formula  symmetry  system  method  remark  result
α-cristobalite SiO2(101) at a coverage of 4.9 NH2 nm⁻²  -  band of the C-H stretch of CH2 bonded to C and N (the lower in wavenumber of 2 such; 5 modes per cell) at the reacting site after the step N-H* + Hf(NEtMe)4 → N-Hf(NEtMe)3* + HNEtMe, 1.6 nm² supercell  r²SCAN+rVV10  such values missed their lab check in r2SCAN+rVV10; one of several forms of this termination; the product may have lower forms  lower end of the band's harmonic frequency range 2896 cm^-1; harmonic frequency ω of the band's highest-frequency mode 2979 cm^-1; harmonic frequency (E ⊥ surface) 2933 cm^-1; harmonic IR band position for light polarized parallel to the surface 2916 cm^-1
cobalt metal  Fm-3m, #225  unsupported (111) film with a thickness of 1.8 nm, made, 9 monolayers  r²SCAN on rescaled PBEsol geometries  a lower magnetic state may have been missed  N(EF) 0.655 states/(eV atom)
SiO2 on the polar faces of 4H-SiC (model 3)  -  C atom (bonded to 3 Si at 1.78 to 1.79 Å; 0.0 Å from the defect's centre; 0.8 Å into the 4H-SiC from the interface at the C face (000-1) of 4H-SiC) at a C dangling bond (backed by three Si) (charge -1; 0.8 Å into the 4H-SiC from the interface at the C face (000-1) of 4H-SiC) in a stack  r²SCAN ΔSCF on HSE06 geometries  atoms' shifts narrowly missed their lab check; one small model of the interface  C 1s core-level shift relative to the mean binding energy inside defect-free 4H-SiC -2.28 eV
elemental silicon  Fd-3m, #227  cleavage fracture on a (111) plane decorated with Bi_Si substitutional defects, 1 Bi per 4 primitive in-plane unit cells (planar density 1.95 × 10¹⁴ cm⁻²), electrically neutral cell, fracture plane between layers initially 2.36 Å apart  r2SCAN  on a k-mesh that may miss the band edges  calculated electronic band gap (cleaved without relaxation, surfaces far apart) 0.30 eV